| formula | symmetry | system | method | remark | ΔH_f (E_F = E_VBM + E_g/2) [eV] |
|---|---|---|---|---|---|
| Li8Nb2O9 | P-1 | Co on Li's site, site 2i at 0.29 0.63 0.05, in the growth that favours it most | r2SCAN with HSE06 band edges | further charges may be stable | 0.24 |
| Cd3BeS4 | No. 121 | substitutional aluminum on the beryllium site (AlBe), growth conditions most conducive to defect formation | r2SCAN with HSE06 band edges | - | -0.82 |
| MgAl2S4 | No. 62 | aluminum-on-sulfur antisite (AlS), 4c position, (x, y, z) = (0.07, 0.25, 0.77), growth chemical potentials minimizing the defect's E_form | r2SCAN with HSE06 band edges | further charges may be stable | 3.01 |
| β-GaAlO3 | - | substitutional fluorine on the oxygen site (FO), Wyckoff position 4i (0.17, 0, 0.62), at the chemical potential limit that most favours the defect | r2SCAN with HSE06 band edges | further charges may be stable | 0.06 |
| CdZnTe2 | P-4m2 | Te vacancy, in the growth that favours it most | r2SCAN+rVV10 with HSE06 band edges | - | 1.62 |
| ordered Hf0.75Ti0.25O2 | No. 2 | vacant titanium site (VTi), growth conditions most conducive to defect formation | r2SCAN with HSE06 band edges | further charges may be stable | 4.12 |
| GaAs | - | magnesium interstitial defect (Mg_i), growth conditions most conducive to defect formation | r2SCAN with HSE06 band edges | - | 2.00 |
| tetragonal BiOCl | P4/nmm | O vacancy, in the growth that favours it most | r2SCAN+rVV10 with HSE06 band edges | further charges may be stable | 0.15 |
| chalcopyrite AgGaTe2 | - | substitutional magnesium on the gallium site (MgGa), growth conditions most conducive to defect formation | r2SCAN+rVV10 with HSE06 band edges | - | 0.17 |
| CoAsS | No. 31 | vacant arsenic site (VAs), growth conditions most conducive to defect formation | r2SCAN with HSE06 band edges | further charges may be stable | 1.78 |
| ScAsS3 | Pnma | As on Sc's site, in the growth that favours it most | r2SCAN+rVV10 with HSE06 band edges | further charges may be stable; Its formation energy is below zero at every Fermi level, so either the crystal takes up this defect in bulk, or a competing phase that would limit it isn't listed | -0.13 |
| TlBiS2 | R-3m | Bi vacancy, in the growth that favours it most | r2SCAN+rVV10 with HSE06 band edges | further charges may be stable | 0.49 |
| zinc-blende ZnS | No. 216 | sulfur-on-zinc antisite (SZn), growth conditions most conducive to defect formation | r2SCAN with HSE06 band edges | - | 2.48 |
| Cu2TiTe3 | No. 12 | vacant titanium site (VTi), growth conditions most conducive to defect formation | r2SCAN with HSE06 band edges | - | 0.89 |
| Cu2HgSnTe2Se2 | No. 5 | substitutional nitrogen on the selenium site (NSe), growth conditions most conducive to defect formation | r2SCAN+rVV10 with HSE06 band edges | - | 2.95 |
| Y3ScO6 | No. 36 | hydrogen interstitial defect (H_i), growth conditions most conducive to defect formation | r2SCAN with HSE06 band edges | - | 0.91 |